Mg6Ga5Sn [Immm] was studied in r²SCAN, where its interband ε2 at 0.5 eV equals 22, its interband ε2 at 0.75 eV equals 7.5, its interband ε2 at 1 eV equals 48, its interband ε2 at 1.25 eV equals 20, its interband ε2 at 1.5 eV equals 9.5 and its interband ε2 at 2 eV equals 23. Within r²SCAN+U+rVV10, TiPaBr6 [C2/m] is found to have a mh* along [101] of 23 mₑ. Ba6Pt2Au [P-31m] was studied in r²SCAN+rVV10, where its stiffness coefficient c11 equals 34.0 GPa, its stiffness coefficient c12 equals 11.1 GPa, its stiffness coefficient c13 equals 8.1 GPa, its stiffness coefficient c33 equals 20.5 GPa, its stiffness coefficient c44 equals 3.5 GPa and its stiffness coefficient c15 equals 2.8 GPa. Ag2YSr [Amm2] was studied in r²SCAN, where its real dielectric function ε1(633 nm) equals -7.8 and its dielectric loss factor ε″ at 633 nm wavelength equals 9.1. PaRb2I5Br [I4mm] was studied in r²SCAN+rVV10, where its electron DOS effective mass equals 13 mₑ, its conduction band effective density of states Nc at room temperature equals 1.2e+21 cm^-3, its spacing of the two lowest conduction bands in the spin channel of the CBM equals 0.00 eV, its hole DOS mass mdh equals 20 mₑ, its valence-band effective DOS at room temperature equals 2.3e+21 cm^-3 and its spacing between the uppermost valence band and the next one of like spin equals 1.46 eV. PtNbTa [Fmm2] was studied in r²SCAN, where its 450 nm reflectance equals 58 %, its 550 nm reflectance equals 61 %, its 633 nm reflectance equals 61 % and its 650 nm reflectance equals 61 %. Within r²SCAN, ZnAuMg [Cmcm] is found to have a Drude plasma energy ħΩ_p of 7.01 eV, a root-mean-square Fermi velocity of 10.7 ×10⁵ m/s, a ρ0 × λ of 11.4 ×10⁻¹⁶ Ω m², a min. plasma freq. of 5.30 eV, a maximum plasma frequency of 7.97 eV and a resistivity–mean free path product along the best axis of 9.49 ×10⁻¹⁶ Ω m². Within r²SCAN, NiTaB [Cmcm] is found to have an unscreened Drude ħω_p of 3.63 eV, a lowest unscreened intraband plasma energy over electric-field directions of 2.11 eV, a lowest plasmon energy of 21.32 eV, a solar absorptivity of the opaque material of 44 %, a luminous transmittance T_lum for a 10 nm thin film of 19 % and a width of the hyperbolic frequency range of 0.00 eV. Within r²SCAN, HfZrFe2 [Fm-3m] is found to have a Hf–Fe nearest-neighbor distance of 2.74 Å and a Zr–Fe nearest-neighbor distance of 2.74 Å. Within r²SCAN shifted to the HSE06 gap, Cu2AsO5 [Cmcm] is found to have a theoretical energy difference ΔE (absorption onset minus band gap) of 0.00 eV, an energy at which direct absorption first reaches 10 per micrometre of 1.20 eV, a linear absorption coefficient (direct transitions, 589 nm) of 31 per μm and an ideal solar cell efficiency η (thickness L = 0.5 μm, direct absorption) of 33.4 %. Dy2GeAt2 [R-3m] was studied in r²SCAN+rVV10 shifted to the HSE06 gap, where its refractive index for 589 nm light polarised normal to the c axis equals 2.57 and its RI at 589 nm (along c) equals 3.42. Within r²SCAN, Mo3Ag2O10 [C2/m] is found to have a linear pressure coefficient of Eg of -34.5 meV/GPa, a theoretical volumetric deformation potential of the energy gap of 1.83 eV, a theoretical direct band gap deformation potential ∂Eg,dir/∂ln V of 1.61 eV and a bulk modulus (K) of 53.1 GPa.